* bare Rh(111), O atom (bonded to 3 Rh of the surface) of reacted H2O2 (split into O (on Rh) and H2O (on Rh)), coverage 1.01 per nm²: r2SCAN on r2SCAN+rVV10 geometries (remark: other products may be lower) ground-state q_Bader(O) -0.76 e, Bader charge on O in the core-hole state, including the charge of the hole -0.62 e, adsorbate Bader electron gain in the core-hole state (overstates charge transfer) 0.87